Formula; Symmetry; Functional; Result
Al₂Te₅; #12; r2SCAN+rVV10; "D_calc 4.90 g/cm3; signed distance to the hull of all other phases (positive above) -5 meV/atom; cohesion energy 3.24 eV/atom"
KInTe₂; #140; r2SCAN+rVV10; "D_calc 5.01 g/cm3; signed distance to the hull of all other phases (positive above) -95 meV/atom; cohesion energy 3.03 eV/atom"
SrNi₂AlSi; #129; r2SCAN; "D_calc 4.74 g/cm3; signed distance to the hull of all other phases (positive above) 34 meV/atom; cohesion energy 4.44 eV/atom; electronic DOS g(EF) 0.51 per eV per atom"
Cr₄Nb₉S₁₆; #5; r2SCAN; "D_calc 5.18 g/cm3; signed distance to the hull of all other phases (positive above) 63 meV/atom; cohesion energy 5.27 eV/atom"